DFT results

compound	system	theory	distance between the central Hf and the leaving N [Å]	modulus of the imaginary frequency ωi [cm⁻¹]
the second transition state in the aqueous cleavage of the Hf-N bond of HfF3-NHHf(OH)3 (a cluster model of the oxidised surface of a nitride of Hf) by HCl	3 further explicit waters, etchant at 1 mol/L, its parts already together, a path on which the metal first binds the new group; at this point: Hf-N breaks	B3LYP-D4/C-PCM	3.470	70